With r2SCAN meta-GGA, we obtain for an O atom (of a hydroxyl; neighbours Ga at 1.87 Å (which has 5 O), In at 2.10 Å (6 O); H at 0.995 Å; 1.0 Å from the defect) at interstitial H (charge +1; as a hydroxyl; nearest metals Ga at 2.3 Å, In at 2.6 Å, Ga at 2.6 Å, Zn at 2.7 Å and Ga at 2.9 Å) in amorphous InGaZnO4 (remark: not checked against measurements; a learned potential made the glass; without the cell's charged background, about 0.2 eV higher per unit of positive charge; with the core hole its sign may differ) an initial-state O 1s binding-energy shift (relative to its element's mean in the defect-free film) of 0.85 eV and an initial-state O 1s binding-energy shift (relative to the same atom without the defect) of 1.43 eV.